C4H9CdCl3N2O (P21/c) | r2SCAN+rVV10 shifted to the HSE06 gap | c-axis refractive index at 589 nm: 1.67 | index of refraction along b at a wavelength of 589 nm: 1.72 | refractive index at 589 nm normal to the bc plane: 1.76